Task: estimate the WC result for FeSb (space group P6₃/mmc) (spins ferromagnetic).
Answer: magnetization M 0.57 μB per atom

Task: estimate the r2SCAN result for CsCl-type TiCo.
Answer: magnetization M 0.43 μB per atom

Q: What does optB88-vdW give for Co₂RhPt (space group P3m1)?
A: The magnetization M is 1.04 μB per atom.

Q: What does PBE give for MnP-type FeAs (space group Pnma) (+2.4% shear strain between [001] and [100])?
A: The magnetization M is 0.00 μB per atom.